Calculated properties

| Compound | Symmetry | Functional | Result |
|---|---|---|---|
| MnTaTe4 | No. 164 | r2SCAN + spin-orbit coupling | local orbital moment on Ta for spin quantisation along the c axis -0.020 Bohr magnetons; orbital magnetic moment of tantalum with spins along the a axis -0.018 Bohr magnetons |
| Sc4CoPd2 | No. 166 | r2SCAN + spin-orbit coupling | orbital moment μL of Co for spins parallel to [0.50 1 0.27] 0.048 Bohr magnetons; orbital magnetic moment of cobalt with spins along the a axis 0.048 Bohr magnetons |
| Ti3FeRh2 | No. 65 | r2SCAN + spin-orbit coupling | local orbital moment on Fe for spin quantisation along the c axis 0.026 Bohr magnetons; local orbital moment on Rh for spin quantisation along the c axis 0.014 Bohr magnetons; orbital magnetic moment of iron with spins along the a axis 0.025 Bohr magnetons; orbital magnetic moment of rhodium with spins along the a axis 0.012 Bohr magnetons |
| Co4Ir | No. 87 | r2SCAN + spin-orbit coupling | local orbital moment on Ir for spin quantisation along the c axis 0.142 Bohr magnetons; orbital magnetic moment of iridium with spins along the a axis 0.136 Bohr magnetons |
| Y2FeIr4P3 | No. 115 | r2SCAN + spin-orbit coupling | local orbital moment on Y for spin quantisation along the c axis -0.008 Bohr magnetons; local orbital moment on Fe for spin quantisation along the c axis 0.096 Bohr magnetons |
| ScMnGa2 | No. 63 | r2SCAN + spin-orbit coupling | orbital magnetic moment of scandium with spins along the a axis -0.003 Bohr magnetons; orbital magnetic moment of manganese with spins along the a axis 0.010 Bohr magnetons; local orbital moment on Sc for spin quantisation along the c axis -0.001 Bohr magnetons; local orbital moment on Mn for spin quantisation along the c axis 0.011 Bohr magnetons |
| YMnCoGe2 | I-4m2 | r2SCAN + spin-orbit coupling | local orbital moment on Mn for spin quantisation along the c axis 0.012 Bohr magnetons; orbital magnetic moment of manganese with spins along the a axis 0.020 Bohr magnetons; orbital magnetic moment of cobalt with spins along the a axis 0.050 Bohr magnetons |
| ScHf5Co6 | No. 71 | r2SCAN + spin-orbit coupling | local orbital moment on Sc for spin quantisation along the c axis -0.019 Bohr magnetons; orbital magnetic moment of scandium with spins along the b axis -0.019 Bohr magnetons |
| Ca2NiMnO6 | No. 149 | r2SCAN + spin-orbit coupling | Mn orbital moment for magnetization along [1 −1 0] -0.014 Bohr magnetons |
| CrZn5 | No. 189 | r2SCAN + spin-orbit coupling | local orbital moment on Cr for spin quantisation along the c axis -0.013 Bohr magnetons; orbital magnetic moment of chromium with spins along the a axis -0.014 Bohr magnetons |
| VFeRhIr | No. 119 | r2SCAN + spin-orbit coupling | local orbital moment on Fe for spin quantisation along the c axis 0.064 Bohr magnetons; V orbital moment for magnetization along [110] -0.005 Bohr magnetons; Fe orbital moment for magnetization along [110] 0.060 Bohr magnetons |
| CaLaFeO4 | No. 20 | r2SCAN + spin-orbit coupling | orbital magnetic moment of iron with spins along the b axis 0.017 Bohr magnetons; local orbital moment on Fe for spin quantisation along the c axis 0.017 Bohr magnetons |